Simulation summary

The (010) facet of BiMgO(AsO4) (P-1, triclinic) (terminated by O over As, from the bulk band edges) was studied in DFT-HSE06, where its ionization potential (IP) equals 8.58 eV.

Within r2SCAN with HSE06 band edges, a F_S center in spinel MgIn2S4 (in the growth that favours it most) (remark: further charges may be stable) is found to have a formation energy in the +1 charge state with the Fermi level at the valence band maximum of -0.61 eV and a formation energy in the -1 charge state with the Fermi level at the valence band maximum of 4.97 eV.